According to harmonic transition-state theory on optB88-vdW//rev-vdW-DF2, the dissociation of adsorbed Al(CH₃)₃I into adsorbed Al(CH₃)₃ and I on Mo(111) (remark: the same calculation in rev-vdW-DF2 missed its lab check on barriers) has a lg(k_fwd/s⁻¹) at 200 °C of 10.1, a lg(k_fwd/s⁻¹) at 300 °C of 10.4, a lg(k_fwd/s⁻¹) at 400 °C of 10.7 and a log10 of the reverse rate constant in s⁻¹ at 300 °C, per site at unit coverages of -5.8.
According to harmonic transition-state theory on optB88-vdW//rev-vdW-DF2, Ru–ring bond cleavage in Ru(cyclo[CH₂CHCHCHCHCH])(CO)₃* on Ru(10-11) to give adsorbed Ru(CO)₃ and adsorbed cyclo[CH₂CHCHCHCHCH] (remark: the same calculation in rev-vdW-DF2 missed its lab check on barriers; the barrier may be too low, as DFT didn't follow the whole path) has a lg(k_fwd/s⁻¹) at 200 °C of 12.5, a lg(k_fwd/s⁻¹) at 300 °C of 12.7 and a lg(k_fwd/s⁻¹) at 400 °C of 12.9.